[r2SCAN+U] Sn5Mn3Li4O16 (Cm): E_f = -2.04 eV/atom
[DFT (r2SCAN)] AgCoY3 (P-1): density of states at the Fermi energy = 0.80 per eV per atom
[r2SCAN with spin–orbit coupling] ZnY2Te4 (Pnma): magnitude of the valence-band spin splitting = 0.00 meV, coefficient α of the SOC-induced valence-band spin splitting = 0.00 eV Å, spin splitting ΔCB = 0.00 meV, conduction-band spin-splitting constant α = 0.00 eV Å
[DFT (r2SCAN)] FeY2C4 (Ibam): relative change in magnetic moment per unit volumetric strain, (dM/M)/(dV/V) = 3.94, bulk modulus = 147 GPa